* Al3PSb2 (No. 44): PET-OMAD-S+D3(BJ) (machine-learned potential) formation enthalpy -0.16 eV atom⁻¹
* Ga3SeS2 (No. 12), 2D sheet, 2 monolayers: HSE06@PBE theoretical Eg (direct) 2.627 eV